Computed values

[MACE-MPA-0+D3(BJ) (machine-learned potential)] ordered AlP₀.₂₅As₀.₇₅ in I4̄2m, substitutional germanium impurity at the phosphorus site, 1 in 5: energy of substitution = 1.97 eV
[HISS] BaCaC2O6 in P21/m, (010) surface, 10.4 Å film: E_vac − E_CBM = 1.44 eV
[v2-sregTM] Pb₂Bi₂S₅ in P3̄m1 (remark: doubtful): mh* (harmonic average over directions) = 0.938 mₑ
[DFT (PBEsol)] Ag₄In in I4/m: B0 = 107 GPa